{"formula": "the reaction WBr5(g) + 9/2 SiH4(g) → WSi2(s) + 5/2 SiBr2(g) + 9 H2(g)", "xc": "CCSD(T) with measured sublimation enthalpies and rev-vdW-DF2's formation energy of the solid", "298 K reaction enthalpy [eV]": -1.37}
{"formula": "formation of solid Mo5Si3 via 5 MoCl4(g) + 32 SiHCl3(g) → Mo5Si3(s) + 29 SiCl4(g) + 16 H2(g)", "xc": "ωB97M-V with measured sublimation enthalpies and rev-vdW-DF2's formation energy of the solid", "remark": "this method missed its lab check", "298 K reaction enthalpy [eV]": -21.30}
{"formula": "reaction MoCp2Cl2(g) + 5/3 O2(g) → Mo(s) + 4/3 CpH(g) + 10/3 CO(g) + 2 HCl(g)", "xc": "ωB97M-V with measured sublimation enthalpies", "remark": "this method missed its lab check", "298 K reaction enthalpy [eV]": -4.07}
{"formula": "reaction Mo(C6H6)2(g) + Si2H6(g) → MoSi2(s) + C6H6(g) + 3 C2H2(g) + 3 H2(g)", "xc": "CCSD(T) with measured sublimation enthalpies and rev-vdW-DF2's formation energy of the solid", "298 K reaction enthalpy [eV]": 2.46}